Computed values

Q: What does r2SCAN give for Co11Pt4Ge (I4/mmm)?
A: The G is 79 GPa and the Young's modulus of elasticity is 212 GPa.

Task: estimate the HSE06 result for triclinic Si3B22C4 (P1).
Answer: calculated Eg 2.53 eV

Task: estimate the r2SCAN+rVV10 result for MoMn3As3 (C2/m).
Answer: E_f -0.36 eV/atom

Q: What does r2SCAN+rVV10 give for trigonal VCu2Bi (P-3)?
A: The atomic volume is 17.9 Å³ per atom.